{"formula": "MgCu2SiTe4", "sg": "Pmn21, No. 31", "xc": "MACE-MPA-0 (machine-learned potential)", "shear modulus (Hill average) [GPa]": 16.89, "Young's modulus (Hill average) [GPa]": 45.10, "highest zone-centre vibration of the computed cell [cm⁻¹]": 323.5, "Poisson's ratio (Hill average)": 0.335, "longitudinal speed of sound in a polycrystal [km/s]": 3.692, "transverse speed of sound in a polycrystal [km/s]": 1.840}
{"formula": "ordered LaSe0.5S0.5Te2", "sg": "Amm2, No. 38", "case": "freestanding sheet, 1L nanosheet", "xc": "MS0", "remark": "doubtful: it includes the strain energy of another functional's geometry", "energy of formation [eV/atom]": -1.38}
{"formula": "Ni2In3", "sg": "P-3m1, No. 164", "case": "Au substitutional on Ni (AuNi), 1 out of 12", "xc": "r2SCAN", "lattice constant a [Å]": 4.402, "lattice constant c [Å]": 5.349, "mean distance from the doped site to its 11 nearest neighbours [Å]": 2.855, "change in volume per atom [%]": 2.035}
{"formula": "Sr2SiO4", "sg": "P21/m", "xc": "LDA", "remark": "doubtful: it includes the strain energy of another functional's geometry", "energy of formation [eV/atom]": -3.26, "lab value": "Sr2SiO4 (phase not stated): formation enthalpy -2304.5 kJ/mol (298 K)"}
{"formula": "Li2Cu2TiS4", "sg": "I-42m", "case": "(001) surface, 22.5 Å film", "xc": "r²SCAN+rVV10", "electron affinity [eV]": 2.01}
{"formula": "AgCu9", "sg": "P4/mmm, No. 123", "case": "(1 1 0) surface plane, thickness t = 7.3 Å", "xc": "r2SCAN", "work function [eV]": 4.57}
{"formula": "Sr3Mg3CdLa", "sg": "I4mm, No. 107", "xc": "PET-MAD-S 1.6 (machine-learned potential)", "shear modulus (Hill average) [GPa]": 13.71, "Young's modulus (Hill average) [GPa]": 34.50, "highest zone-centre vibration of the computed cell [cm⁻¹]": 183.7, "energy of mixing from Sr3Mg4La and Sr3Cd4La in the P4/mmm structure [meV/atom]": 4.916, "Poisson's ratio (Hill average)": 0.258, "longitudinal speed of sound in a polycrystal [km/s]": 3.449}
{"formula": "Pt5S5Se3Te2", "sg": "P3m1", "case": "neutral Se-on-Te antisite (site 2 of 2), 45-atom cell, from the pure elements", "xc": "rev-vdW-DF2", "remark": "doubtful: it includes the strain energy of another functional's geometry", "defect formation energy [eV]": -0.45}
{"formula": "β-magnesium orthosilicate", "case": "Bi substitutional on Mg (BiMg) (site 1 of 3), 1 out of 8", "xc": "PBEsol", "net spin moment of the cell [μB]": 1, "largest spin moment on one atom [μB]": 0.176}
{"formula": "Ti6CoCu", "sg": "I4/mmm, No. 139", "case": "(1 0 0) surface plane, thickness t = 8.4 Å", "xc": "N12", "computed band gap [eV]": 0.00}
{"formula": "ordered Mg0.375Cd0.625S0.75Se0.25", "sg": "Cm, No. 8", "case": "neutral Li in an interstitial position (Li(i)), 32 atoms/cell", "xc": "r2SCAN", "largest shift of a host atom [Å]": 0.193}
{"formula": "ordered Ba0.5Ca1.5LaNbO6", "sg": "Pm, No. 6", "xc": "SCAN+rVV10", "remark": "doubtful", "mean electron mass [m_e]": 1.03}